Cu(111) (clean surface), surface Cu atom (bonded to 9 Cu, and to Ti of the adsorbate; 0.2 Å below the adsorbate-free surface's top heavy atom) beside intact adsorbed TiBr4, adsorbed at an areal density of 1.14/nm² by r2SCAN ΔSCF on r2SCAN+rVV10 geometries (remark: its lab check passed, but had no case like this) => core-level Cu 2p3/2 binding energy (from the Fermi level, calibrated to one measured line) 933.23 eV, core-level Cu 2p3/2 binding-energy shift (relative to the substrate's own line) 0.43 eV, initial-state part of the Cu 2p3/2 shift (relative to the substrate's own line) 0.72 eV, final-state (screening) part of the Cu 2p3/2 shift (relative to the substrate's own line) -0.29 eV